scalar-relativistic Hartree-Fock gives the Li–Lu pair (neutral atoms, isolated) (lowest-lying state found, central collision (b = 0), energy in the centre-of-mass frame) (remark: not checked against measurements) an apsis of the collision at 1000 eV of 0.3435 Å and an apsis of the collision at 3000 eV of 0.2166 Å.

r2SCAN gives an O atom (bonded to 3 In; to 4 In without the defect; 3.23 Å from the defect) at interstitial H (charge +1; as a hydroxyl; nearest metals Ga at 2.4 Å, In at 2.5 Å, Ga at 2.5 Å, In at 2.6 Å and In at 3.3 Å) in amorphous ternary oxide containing indium and gallium in a mole ratio of 3 to 1 (remark: such values missed their lab check; a learned potential made the glass) an electric quadrupole coupling constant C_Q of the O-17 nucleus of 5.23 MHz and an EFG tensor asymmetry of 0.02.

RPBE ΔSCF on r²SCAN+rVV10 geometries predicts that a Si atom (in C3H10NSi; bonded to N and 3 C) of reacted SiMe3(NHSiMe3) (split into C3H10NSi (on Ta) and C3H9Si (on Ta)) on bare cubic TaN(100), distorted (coverage 0.65 per nm²) (remark: not checked against measurements; the thin slab distorts; the surface is metastable, as it has a lower form; the slab is probably too thin, so it may be 0.4 eV off; other products may be lower) has a core-level Si 2p3/2 binding-energy shift (relative to Si bonded to N and 3 C in gaseous SiMe3(NHSiMe3), after adding the adsorbate-free surface's work function) of -1.54 eV.

rev-vdW-DF2 gives the reaction CpH* → (Cp)* + H* on Mo/N-terminated β-Mo2N(001) a C–H distance in the transition state, breaking bond of 1.56 Å, a magnitude of the imaginary vibrational wavenumber at the saddle point, slab kept rigid of 946 1/cm, a net Bader charge of the adsorbate at the transition state of -0.80 e and a zero-point energy correction to the forward activation energy of -0.13 eV.

ωB97X-D3(BJ) gives gaseous InMe3(OMe2)⁺ (doublet, cation of: (dimethyl ether)trimethylindium) a ZPE correction of 5.104 eV.

LDA gives cobalt-doped HfO₂, monoclinic P21/c polymorph, 6.25% cation-site substitution, 3.12% of O sites vacant as compensation (fully relaxed Hf₃₀Co₂O₆₂ supercell, one special quasi-random structure) (remark: the gap is narrow, which makes responses unsure) an εr^S (static, mean) of 17.1, a lowest principal static dielectric constant at constant strain of 14.4, an intermediate principal static dielectric constant at constant strain of 18.0 and a largest principal low-frequency dielectric constant, clamped (fixed strain) of 19.0.

B2GP-PLYP-D3(BJ)//ωB97X-D3(BJ) gives the gas-phase dissociative electron attachment e⁻ + Se(SiMe3)2 → Se(SiMe3)⁻ + SiMe3 (remark: not checked against measurements) a reaction threshold energy from thermochemistry at 0 K of 1.17 eV.

RPBE ΔSCF on r²SCAN+rVV10 geometries gives a Si atom (in SiH; bonded to H, and to 3 Ru of the surface; one of 2 alike) of reacted Si2H6 (split into H2Si2 (on Ru) and 4 × H (on Ru)) on clean (0001) surface of ruthenium (0.99 nm⁻² coverage) (remark: not checked against measurements; other products may be lower) a Si 2p3/2 core-level shift relative to Si bonded to 3 H and one Si in gas-phase Si₂H₆ after adding the work function of the adsorbate-free surface of -2.29 eV.

DD-PBE0 on HSE06 geometries predicts that a vacancy of O next to a vacancy of Zn in InGaZnO4 (P2/m) (Ga and Zn ordered in rows, charge +1, spin 1/2, on the O site with 2 Ga and 2 Zn at a mean 1.99 Å, about C1 symmetry, nucleus: In with 6 O at 2.13 to 2.23 Å, 2.22 Å from the atom with the most spin) has a ¹¹⁵In nuclear quadrupole coupling constant of 191 MHz and a spin-up minus spin-down electron count in the atom's Voronoi cell of -0.006 electrons.

r2SCAN gives N at a vacancy trap on the Al sublattice of copper dialuminide (CuAl₂) (I4/mcm) (N coordinated by 4 Al) (remark: not checked against measurements) a binding energy Eb between the vacancy and the N interstitial (zero-point vibrations omitted, positive if binding is favourable) of 0.25 eV and a ZPE-corrected binding energy of interstitial nitrogen to the vacancy (positive for attraction) of 0.25 eV.

HSE06-D3(BJ)//r²SCAN+rVV10 gives the reaction [C4H12NSi]* + Ru(tmm)(CO)3 → [C4H12NSi]Ru(tmm)(CO)2* + CO (Ru(tmm)(CO)3 = tricarbonyl(trimethylenemethane)ruthenium) at a full inhibitor layer of bis(dimethylamino)dimethylsilane (bound by SiMe2(NMe2)2 + H* → SiC4H12N* + C2H7N; 2.0 per nm²) on amorphous TiO2 with 4.1 OH per nm² (1.46 nm² cell) (remark: not checked against measurements; one patch of a glass that a learned potential made) a reaction energy from the separated reactants to the adsorbed products of 0.45 eV and a reaction energy from the separated reactants to the separated products of 0.66 eV.

r²SCAN+rVV10 predicts that tetragonal Hf₀.₅Zr₀.₅O₂:Ti (P42/nmc, Ti at 6.25% of cations) (epitaxially strained to the (001) plane of the polar phase at -1% biaxial strain, in its own lowest-energy orientation, single Hf₁₅Zr₁₅Ti₂O₆₄ SQS) has an ECN(Ti) of 4.6, an average bond length of Ti of 1.907 Å, an ECN(Hf) of 6.4, an average bond length of Hf of 2.118 Å, an ECN(Zr) of 6.7 and an average bond length of Zr of 2.142 Å.